Computed values

Fr3WH7 (space group Fmm2, orthorhombic) | DFT-r2SCAN | hole mass (along b): 7.7 m_e | hole mass (along c): 8.1 m_e
V6CP2 (space group C2/m, monoclinic) | DFT-r2SCAN | unscreened plasma energy of free electrons: 3.36 eV | least unscreened plasma energy over polarisations: 3.23 eV | lowest plasmon: 22.56 eV | plasmonic quality −ε1/ε2 at 633 nm: 0.01 | sunlight absorbed by an opaque piece: 40 % | daylight through a 10 nm film: 19 %
SrCa3Pt2 (space group Pmc21, orthorhombic) | DFT-r2SCAN | interband ε2 (3 eV): 4.9 | interband ε2 (5 eV): 6.5
Ba2MgIr (space group R3m, rhombohedral) | r2SCAN+rVV10 | electrons per atom (filled shells, Ba 5p): 6.0 | band centre from the Fermi level (filled shells, Ba 5p): -14.07 eV | electrons per atom (filled shells, Ir 5d): 8.9 | band centre from the Fermi level (filled shells, Ir 5d): -1.84 eV
SrGe2O5 (space group Cmce, orthorhombic) | DFT-r2SCAN | electron mass (along b): 0.27 m_e | electron mass (along a): 0.29 m_e | electron mass (along c): 0.43 m_e
Ta3VGe2C2 (space group P3m1) | DFT-r2SCAN | elastic constant (C11): 309 GPa | elastic constant (C12): 154 GPa | elastic constant (C13): 170 GPa | elastic constant (C33): 320 GPa | elastic constant (C44): 181 GPa | elastic constant (C14): 7.2 GPa
CsPb2NpO6 (space group R3, rhombohedral) | DFT-r2SCAN | formation energy: -1.99 eV/atom
CaPd3Au (space group Imma, orthorhombic) | DFT-r2SCAN | mean Bader basin volume (Ca): 13.4 Å³ | mean Bader basin volume (Pd): 18.8 Å³ | mean Bader basin volume (Au): 23.8 Å³
silica (space group C2/c, monoclinic) | DFT-r2SCAN | energy above hull: 12 meV/atom | cohesive energy: 6.46 eV/atom | density: 2.10 g/cm³ [experiment: SiO2 (phase not stated): cohesive energy 6.43 eV per atom (heats of formation), density 2.65 g/cm³ (crystalline)]
NdPt2B (space group P6222, hexagonal) | DFT-r2SCAN | elastic constant (C11): 229 GPa | elastic constant (C12): 127 GPa | elastic constant (C13): 121 GPa | elastic constant (C33): 196 GPa | elastic constant (C44): 42.6 GPa
Sc2RhCuAl4 (space group Amm2) | DFT-r2SCAN | plasma frequency: 3.71 eV | rms Fermi velocity: 4.56 ×10⁵ m/s | resistivity times mean free path: 17.8 ×10⁻¹⁶ Ω m² | lowest plasma frequency: 2.63 eV | highest plasma frequency: 4.71 eV | resistivity times mean free path along best axis: 11.9 ×10⁻¹⁶ Ω m²
Mn3Pt4Au (space group Pmmm, orthorhombic) | DFT-r2SCAN | elastic constant (C44): 96.1 GPa | elastic constant (C55): 107 GPa | elastic constant (C66): 109 GPa
C32H36N2 (space group P-1, triclinic) | r2SCAN+rVV10 | elastic constant (C44): 3.0 GPa | elastic constant (C55): 8.6 GPa | elastic constant (C66): 5.9 GPa | elastic constant (C14): 2.1 GPa | elastic constant (C15): 2.6 GPa | elastic constant (C16): 1.5 GPa
Ba6Cu2Al (space group Immm, orthorhombic) | DFT-r2SCAN | formation energy: -0.02 eV/atom
La5YAl6 (space group Immm, orthorhombic) | DFT-r2SCAN | field gradient Vzz (Y): -1.67 ×10²¹ V/m² | field gradient's asymmetry (Y): 0.65
Cs2PaCl6 (space group Fm-3m) | r2SCAN+rVV10 | band centre from the valence band top (filled shells, Cl 3p): -4.15 eV